DFT results

Task: estimate the PBEsol result for Mn diffusion along the Σ5 (210)[001] symmetric tilt grain boundary in fcc Ir (remark: the same calculation in r2SCAN missed its lab check).
Answer: migration barrier of the pair of substitutional Mn and a vacancy on Ir sites (along [001]) 1.36 eV, migration barrier of the pair of substitutional Mn and a vacancy on Ir sites (along [1-20]) 1.76 eV, migration barrier of the Mn interstitial or interstitialcy (along [001]) 1.49 eV and migration barrier of the Mn interstitial or interstitialcy (along [1-20]) 2.16 eV